Calculated properties

Formula  Symmetry  Case  experimental value  Functional  Calculated minimum vertical band gap [eV]
CdHgSSe  R3m  (11-20) surface, 4.2 Å film  -  HSE03  2.211
WZ AlAs  -  -  AlAs (cubic, F-43m): smallest direct gap = 2.95 eV  HSE  2.429